| Crystal | Space group | System | Functional | Result |
|---|---|---|---|---|
| PdNiO2 | R-3m | (0001) plane strained biaxially by +0.5% | PBEsol | wavenumber of the lowest-lying optical phonon at the Brillouin zone centre (negative if imaginary) 148.5 cm⁻¹ |
| Ti2HfNbC4 | P4mm | - | PET-MAD-S 1.6 (machine-learned potential) | compression modulus 243 GPa |